{"formula": "CuAu2Y3Mg3", "sg": "P-62m", "case": "(10-10) slab, 13.0 Å film", "xc": "HSE06", "theoretical electronic band gap [eV]": 0.00}
{"formula": "Pd2Ca5", "sg": "C2/c", "xc": "HSE06", "theoretical electronic band gap [eV]": 0.00}
{"formula": "PtBa", "sg": "P63/mmc", "case": "(11-20) slab, 5.0 Å film", "xc": "HSE12", "theoretical electronic band gap [eV]": 0.00}
{"formula": "CuScSSe", "sg": "C2/m", "xc": "HSE06", "theoretical electronic band gap [eV]": 1.77}
{"formula": "Zr6N6Te2S", "sg": "P-31m", "xc": "HISS", "remark": "doubtful", "theoretical electronic band gap [eV]": 0.53}
{"formula": "FeTaTe2", "sg": "P3m1", "case": "isolated sheet, 1 layer", "xc": "HSE06+D3(BJ)", "remark": "doubtful: the cells may be in different spin or electronic states, so their differences needn't come from the stated change", "theoretical electronic band gap [eV]": 0.42}
{"formula": "CuPtMn2", "sg": "F222", "xc": "HSE06", "remark": "not the ground state", "theoretical electronic band gap [eV]": 0.00}
{"formula": "Au2SiO3", "sg": "Cc", "xc": "M05", "theoretical electronic band gap [eV]": 3.35}
{"formula": "potassium auride", "sg": "Pm-3m", "xc": "MS2", "theoretical electronic band gap [eV]": 0.00}
{"formula": "Th2N2S", "sg": "P-3m1", "case": "(11-20) slab, 12.0 Å film", "xc": "HISS+SOC", "theoretical electronic band gap [eV]": 2.66}
{"formula": "Ni4Pt3Co3Fe2", "sg": "P-1", "xc": "PBEsol", "theoretical electronic band gap [eV]": 0.00}
{"formula": "KAuSe", "sg": "Cmcm", "case": "(010) surface, 12.2 Å film", "xc": "r2SCAN", "theoretical electronic band gap [eV]": 2.27}
{"formula": "HgGeSe", "sg": "P21/m", "case": "(100) slab, 11.8 Å film", "xc": "HISS+SOC", "theoretical electronic band gap [eV]": 0.00}
{"formula": "BiLi2CsBr6", "sg": "R-3", "case": "(11-20) slab, 10.4 Å film", "xc": "PBEsol", "theoretical electronic band gap [eV]": 2.74}
{"formula": "Cd8Hg2TeS3Se6", "sg": "Pm", "xc": "HSE06", "theoretical electronic band gap [eV]": 0.88}
{"formula": "NiFe2", "sg": "Pnma", "xc": "PBEsol", "theoretical electronic band gap [eV]": 0.00}
{"formula": "ordered Hf0.25Zr0.5Ti0.25SiO4", "sg": "P-4m2", "xc": "HSEsol", "theoretical electronic band gap [eV]": 4.15}
{"formula": "CuAl2", "sg": "P21/m", "case": "(010) slab, 9.7 Å film", "xc": "r2SCAN+D4", "theoretical electronic band gap [eV]": 0.00, "lab value": "bulk CuAl2 (CuAl2 type, I4/mcm): band gap 0 eV (a metal, no gap)"}
{"formula": "BSi2P", "sg": "I-42d", "case": "(110) slab, 8.8 Å film", "xc": "HSE06", "remark": "doubtful: the k-mesh, or the interpolation on it, may be too coarse", "theoretical electronic band gap [eV]": 0.00}
{"formula": "VZr3S8", "sg": "R-3m", "case": "isolated sheet, 2 layers", "xc": "HSE06+D3(BJ)", "remark": "doubtful", "theoretical electronic band gap [eV]": 1.03}
{"formula": "Ag2Au5", "sg": "C2/c", "case": "(001) slab, 3.7 Å film", "xc": "HSE06", "theoretical electronic band gap [eV]": 0.00}
{"formula": "MgNiO3", "sg": "Pnma", "case": "(001) surface, 7.3 Å film", "xc": "PBEsol", "theoretical electronic band gap [eV]": 0.00}
{"formula": "Co3Fe2", "case": "(0001)-oriented film, about 8 Å thick ({111} on the underlying cubic axes), with Pd for the outermost Co", "xc": "N12", "theoretical electronic band gap [eV]": 0.00}
{"formula": "CrTl2NaCl6", "sg": "P-3m1", "case": "(10-10) slab, 11.9 Å film", "xc": "PBEsol+DMFT", "theoretical electronic band gap [eV]": 2.10}